Computed values

Calculations on a Ga dangling bond (backed by three As) with added H near the interface of HfO2 on GaAs(110) (0.9 Å into the GaAs from interface 1, its upper (110) face against HfO2) with HSE06 hybrid DFT (remark: one site in one model; one charge is only metastable; a lower structure may be missing; this method missed its lab check) yield an Et − Ev (0/-2), GaAs of 1.33 eV.
Calculations on Ga on As's site near the interface of pseudomorphic Al0.25Ga0.75As on GaAs(001) (Al0.25Ga0.75As side of interface 1, d = 4.9 Å, NN = 1 Al + 3 Ga) with TASK (remark: one site in one model; one charge is only metastable; the same calculation in HSE06 missed its lab check) yield an Et − Ev (+1/0), GaAs of -0.16 eV.